DFT results

## the aqueous equilibrium [Zn(H2O)6]²⁺ + CH4N2O ⇌ [Zn(CH4N2O)(H2O)5]²⁺ + H2O, ligand, in any protonation state: urea
PBE0-D3(BJ)/SMD//B3LYP-D4 with no outer waters results
remark: the same calculation in ωB97M-V/SMD missed its lab check; the method's mean absolute error on like measurements is 8.8 log units
log K for binding at 25 °C: 0.5

## ligand exchange reaction [Al(H2O)6]³⁺ + C3H6NO2⁻ → [Al(C3H7NO2)(OH)(H2O)4]²⁺ + H2O in water, ligand, in any protonation state: L-alaninate
DLPNO-CCSD(T)/CBS//B3LYP-D4 plus ωB97M-V/SMD solvation with no outer waters results
remark: the same calculation in ωB97M-V/SMD missed its lab check; the method's mean absolute error on like measurements is 9.5 log units
log K for binding at 25 °C: 19.5

## conversion of aqueous [Co(H2O)6]²⁺ to [Co(HO2)(H2O)5]⁺ by uptake of HO2⁻ and loss of H2O, ligand, in any protonation state: peroxide
r²SCAN-D4/SMD//B3LYP-D4 with 12 explicit outer waters results
remark: the same calculation in ωB97M-V/SMD missed its lab check; the method's mean absolute error on like measurements is 1.9 log units
log K for binding at 25 °C: 6.7

## displacement of 2 H2O from [Cu(H2O)6]²⁺ by Br⁻ to yield [CuBr(H2O)4]⁺ in water
ωB97M-V/SMD//B3LYP-D4 with no outer waters results
remark: this method missed its lab check; the method's mean absolute error on like measurements is 8.1 log units
log K for binding at 25 °C: 9.1
standard Gibbs free energy change for the reaction at 25 °C: -51.8 kJ mol⁻¹

## association of [Cd(NH2OH)(H2O)5]²⁺ and NH2OH yielding [Cd(NH2OH)2(H2O)5]²⁺ in aqueous medium, ligand, in any protonation state: hydroxylamine
ωB97M-V/C-PCM//B3LYP-D4 with no outer waters results
remark: the same calculation in ωB97M-V/SMD missed its lab check
log K for binding at 25 °C: -0.3

## conversion of aqueous [Hg(H2O)6]²⁺ to [Hg(NO3)(H2O)5]⁺ by uptake of NO3⁻ and loss of H2O, ligand, in any protonation state: nitrate
PBE0-D3(BJ)/SMD//B3LYP-D4 with no outer waters results
remark: the same calculation in ωB97M-V/SMD missed its lab check; the method's mean absolute error on like measurements is 8.8 log units
log K for binding at 25 °C: 1.3

## the aqueous equilibrium [Zn(H2O)6]²⁺ + C3H6NO3⁻ ⇌ [Zn(C3H6NO3)(H2O)4]⁺ + 2 H2O, ligand, in any protonation state: L-serinate
ωB97M-V/SMD//B3LYP-D4 with no outer waters results
remark: this method missed its lab check; the method's mean absolute error on like measurements is 8.1 log units
log K for binding at 25 °C: 12.0
standard Gibbs free energy change for the reaction at 25 °C: -68.6 kJ mol⁻¹

## conversion of aqueous [Au(H2O)2]⁺ and C6H4N3⁻ into dissolved [Au(C6H4N3)(H2O)] plus H2O, ligand, in any protonation state: benzotriazole
ωB97M-V/SMD//B3LYP-D4 with 12 explicit outer waters results
remark: this method missed its lab check; the method's mean absolute error on like measurements is 1.8 log units
log K for binding at 25 °C: 13.6
standard Gibbs free energy change for the reaction at 25 °C: -77.6 kJ mol⁻¹

## the aqueous equilibrium [Hg(H2O)6]²⁺ + C2H4NO2⁻ ⇌ [Hg(C2H5NO2)(OH)(H2O)]⁺ + 4 H2O, ligand, in any protonation state: glycinate
r²SCAN-D4/SMD//B3LYP-D4 with 12 explicit outer waters results
remark: the same calculation in ωB97M-V/SMD missed its lab check; the method's mean absolute error on like measurements is 1.9 log units
log K for binding at 25 °C: 9.4

## reaction [La(H2O)9]³⁺ + NH3 ⇌ [La(NH3)(H2O)7]³⁺ + 2 H2O in aqueous solution
ωB97M-V/SMD//B3LYP-D4 with 12 explicit outer waters results
remark: this method missed its lab check; the method's mean absolute error on like measurements is 1.8 log units
log K for binding at 25 °C: 0.1
standard Gibbs free energy change for the reaction at 25 °C: -0.4 kJ mol⁻¹

## conversion of aqueous [Cu(H2O)6]²⁺ to [Cu(C2H3O2)(H2O)5]⁺ by uptake of C2H3O2⁻ and loss of H2O, ligand, in any protonation state: acetate
PBE0-D3(BJ)/SMD//B3LYP-D4 with no outer waters results
remark: the same calculation in ωB97M-V/SMD missed its lab check; the method's mean absolute error on like measurements is 8.8 log units
log K for binding at 25 °C: 10.9

## ligand exchange reaction [Al(H2O)6]³⁺ + C6H5O⁻ → [Al(C6H5O)(H2O)5]²⁺ + H2O in water, ligand, in any protonation state: phenolate
ωB97M-V/SMD//B3LYP-D4 with 12 explicit outer waters results
remark: this method missed its lab check; the method's mean absolute error on like measurements is 1.8 log units
log K for binding at 25 °C: 4.1
standard Gibbs free energy change for the reaction at 25 °C: -23.4 kJ mol⁻¹

## complex formation in water (HPO4²⁻ + [Ga(H2O)6]³⁺ ⇌ [Ga(H2PO4)(OH)(H2O)4]⁺ + H2O), ligand, in any protonation state: phosphate
ωB97M-V/SMD//B3LYP-D4 with 12 explicit outer waters plus a DLPNO-CCSD(T) correction found without them results
remark: the same calculation in ωB97M-V/SMD missed its lab check; the method's mean absolute error on like measurements is 2.3 log units
log K for binding at 25 °C: 5.1

## formation of [Fe(C3H4N2)(H2O)5]³⁺ from [Fe(H2O)6]³⁺ and C3H4N2 in water with loss of H2O, ligand, in any protonation state: pyrazole
PBE0-D3(BJ)/SMD//B3LYP-D4 with no outer waters results
remark: the same calculation in ωB97M-V/SMD missed its lab check; the method's mean absolute error on like measurements is 8.8 log units
log K for binding at 25 °C: 4.4

## complex formation in water (SO3²⁻ + [Fe(H2O)6]³⁺ ⇌ [Fe(SO3)(H2O)5]⁺ + H2O), ligand, in any protonation state: sulfite
LC-ωPBE-D3(BJ)/SMD//B3LYP-D4 with no outer waters results
remark: the same calculation in ωB97M-V/SMD missed its lab check; the method's mean absolute error on like measurements is 8.8 log units
log K for binding at 25 °C: 29.5

## aqueous equilibrium [Au(H2O)2]⁺ + SO3²⁻ ⇌ [Au(SO3)(H2O)]⁻ + H2O, ligand, in any protonation state: sulfite
r²SCAN-D4/SMD//B3LYP-D4 with no outer waters results
remark: the same calculation in ωB97M-V/SMD missed its lab check; the method's mean absolute error on like measurements is 8.8 log units
log K for binding at 25 °C: 34.7

## conversion of aqueous [Cu(H2O)4]⁺ and CH3O3S⁻ into dissolved [Cu(CH3O3S)(H2O)3] plus H2O, ligand, in any protonation state: methanesulfonate
PBE0-D3(BJ)/SMD//B3LYP-D4 with 12 explicit outer waters results
remark: the same calculation in ωB97M-V/SMD missed its lab check; the method's mean absolute error on like measurements is 2.2 log units
log K for binding at 25 °C: 0.4

## association of [Cu(C3H4N2)(H2O)4]²⁺ and C3H4N2 yielding [Cu(C3H4N2)2(H2O)4]²⁺ in aqueous medium, ligand, in any protonation state: imidazole
ωB97M-V/C-PCM//B3LYP-D4 with no outer waters results
remark: the same calculation in ωB97M-V/SMD missed its lab check
log K for binding at 25 °C: 7.3

## formation of [Fe(C2H3N)(H2O)5]³⁺ from [Fe(H2O)6]³⁺ and C2H3N in water with loss of H2O, ligand, in any protonation state: acetonitrile
ωB97M-V/C-PCM//B3LYP-D4 with no outer waters results
remark: the same calculation in ωB97M-V/SMD missed its lab check
log K for binding at 25 °C: -0.9

## formation of [Ga(C3H4N2)2(H2O)4]³⁺ from [Ga(C3H4N2)(H2O)5]³⁺ and C3H4N2 in water with loss of H2O, ligand, in any protonation state: pyrazole
r²SCAN-D4/SMD//B3LYP-D4 with no outer waters results
remark: the same calculation in ωB97M-V/SMD missed its lab check; the method's mean absolute error on like measurements is 8.8 log units
log K for binding at 25 °C: 2.9

## the aqueous equilibrium [Sn(H2O)5]²⁺ + C6H4O2²⁻ ⇌ [Sn(C6H4O2)(H2O)2] + 3 H2O, ligand, in any protonation state: catecholate
ωB97M-V/SMD//B3LYP-D4 with no outer waters results
remark: this method missed its lab check; the method's mean absolute error on like measurements is 8.1 log units
log K for binding at 25 °C: 39.9
standard Gibbs free energy change for the reaction at 25 °C: -227.5 kJ mol⁻¹

## reaction [Mn(H2O)6]²⁺ + NH3 ⇌ [Mn(NH3)(H2O)5]²⁺ + H2O in aqueous solution
ωB97M-V/SMD//B3LYP-D4 with 12 explicit outer waters results
remark: this method missed its lab check; the method's mean absolute error on like measurements is 1.8 log units
log K for binding at 25 °C: 3.8
standard Gibbs free energy change for the reaction at 25 °C: -21.9 kJ mol⁻¹

## reaction [Ni(C2H3O2)(H2O)5]⁺ + C2H3O2⁻ ⇌ [Ni(C2H3O2)2(H2O)3] + 2 H2O in aqueous solution, ligand, in any protonation state: acetate
LC-ωPBE-D3(BJ)/SMD//B3LYP-D4 with no outer waters results
remark: the same calculation in ωB97M-V/SMD missed its lab check; the method's mean absolute error on like measurements is 8.8 log units
log K for binding at 25 °C: 6.6

## conversion of aqueous [Mn(HO2)(H2O)5]²⁺ to [Mn(HO2)2(H2O)4]⁺ by uptake of HO2⁻ and loss of H2O, ligand, in any protonation state: peroxide
ωB97M-V/C-PCM//B3LYP-D4 with no outer waters results
remark: the same calculation in ωB97M-V/SMD missed its lab check; spin-contaminated
log K for binding at 25 °C: 26.5